Simulation summary

Formula & Space group & System & measured & Method & Result \\
\hline
CdHgS2 & R3m & +1.5% biaxial strain in the (10-10) plane & - & HSE06 & calculated VBM–CBM gap 0.99 eV \\
Au (gold) & No. 225 & - & longitudinal speed of sound 3240 m/s (293 K, hard drawn), transverse speed of sound 1200 m/s (293 K, hard-drawn), Debye temperature 170 K (approximate) & EAM (force field) & v_L (polycrystal) 3.253 km/s; isotropic aggregate V_S 1.196 km/s; θ_D from the mean sound velocity 157.2 K \\
ZrIr₂Au & No. 123 & - & - & vdW-DF & density of states within about 0.2 eV of the Fermi energy 0.766 states/eV per atom; ⟨v_F⟩ 3.413 10⁵ m/s \\
Ca2CdPBi & Cmc21 & - & - & HSE06 & calculated smallest valence-to-conduction band gap at the same k-point 0.856 eV \\